| Compound | System | Theory | Remark | Initial-state Ga 1s core-level shift (CLS) from the mean Ga binding energy in the defect-free film [eV] | Initial-state Ga 1s core-level shift (CLS) from the same atom's binding energy in the pristine structure [eV] |
|---|---|---|---|---|---|
| amorphous InGaZnO4 of low density (4.75 g/cm³) | Ga atom (bonded to 4 O; 3.10 Å from the defect) at interstitial H (charge -1; as a hydroxyl; nearest metals Zn at 2.4 Å, In at 2.5 Å, Zn at 2.5 Å, Zn at 2.9 Å and Ga at 3.1 Å) | r2SCAN | not checked against measurements; a learned potential made the glass; metals trap two of the electrons, and in HSE06 such forms are almost never as stable as charge +1; without the cell's charged background, about 0.2 eV higher per unit of positive charge; with the core hole its sign may differ | -0.22 | 0.02 |